GGA-PBE run on AlO6Sc3 in #148 (remark: doubtful) finished: hole effective mass (harmonic mean over directions) = 2.705 m0
PBE+D3 run on O4SnTe in #65 finished: hole effective mass (harmonic mean over directions) = 0.644 m0